Calculated properties

MnFe2Ni4Sb4 (space group P-42m, no. 111)
functional: r2SCAN
average volume per atom: 18 Å3/atom

Ba3Ca3SnBi2 (space group P-62m, no. 189)
functional: r²SCAN+rVV10
formation energy per atom: -0.9 eV per atom

CeScAs (space group I4/mmm)
functional: r2SCAN
crystallographic density Dx: 5.87 g cm⁻³
formation energy ΔEcp relative to the most competing phases: 26 meV/atom
cohesive energy: 4.77 eV per atom
electronic DOS g(EF): 0.74 per eV per atom

RuRh2PtAl4 (space group P4/mmm, no. 123)
functional: r2SCAN
crystallographic density Dx: 9.42 g cm⁻³
cohesive energy: 5.73 eV per atom
electronic DOS g(EF): 0.259 per eV per atom

CoCrVO5 (space group C2/c, no. 15)
functional: r²SCAN+U
largest atom-resolved magnetic moment: 2.58 μ_B
volume magnetization μ0M: 0.00 T
energy by which FM order is favored over the best competing order: -18.5 meV per magnetic atom

chalcopyrite zinc silicon phosphide (space group I-42d, no. 122)
functional: r2SCAN
average volume per atom: 19 Å3/atom

Mg7Zr3As4Se6 (space group R-3m, no. 166)
functional: LDA
formation energy per atom: -1.2 eV per atom

ZnAl3SiN5 (space group P1, no. 1)
functional: r2SCAN
compression modulus: 211 GPa

NbO2F (space group Pma2)
functional: r²SCAN+D4
crystallographic density Dx: 3.99 g cm⁻³
experiment: NbO2F (cubic, Pm-3m): density 4 g/cm³ (298 K)

Ba2GeSe4 (space group P21/m, no. 11)
functional: PBE
total magnetic moment per atom: 0.0 μ_B/atom

HfFeAs (space group Pnma, no. 62)
functional: r2SCAN
compression modulus: 146 GPa

Sr3Ga2Al2 (space group Immm, no. 71)
functional: r2SCAN
formation energy per atom: -0.4 eV per atom

cobalt(II) chloride (space group P42/mnm, no. 136)
functional: PBE
total magnetic moment per atom: 0.0 μ_B/atom

Cu2Pd3F10 (space group P21/c, no. 14)
functional: r²SCANh
formation energy per atom: -1.7 eV per atom

TaIn8S (space group P-3m1, no. 164)
functional: r²SCAN+rVV10
average volume per atom: 24 Å3/atom

Co4Pt (space group Pnma, no. 62)
functional: PBE
total magnetic moment per atom: 1.4 μ_B/atom